| formula | space group | theory | total magnetic moment per atom [μB/atom] |
|---|---|---|---|
| Ta3SiTe6 | Pnma | r2SCAN+rVV10 | 0.0 |
| lanthanum silver zinc arsenide (LaAgZnAs2) | P2/m | r²SCAN | 0.0 |